{"compound": "Sc3Pd4Ag", "space_group": "R-3m", "method": "optB88-vdW", "electronic DOS in a window of about ±0.4 eV centered on the Fermi energy [states/eV per atom]": 0.609}
{"compound": "La2SeSTe4", "space_group": "Amm2", "system": "freestanding sheet, 2L", "method": "HSE06+D3(BJ)", "remark": "doubtful: the differences between the cells may be largely numerical noise or rounding", "electron work function [eV]": 4.98}